DFT results

compound & space group & theory & DOS near EF (about ±0.4 eV) [states/eV per atom] & spin polarization around the Fermi energy [%] & maximum site-projected spin moment [Bohr magnetons] \\
\hline
HfO8V3 & C2/m & DFT (r2SCAN) & 0.389 & 99.72 & 1.116 \\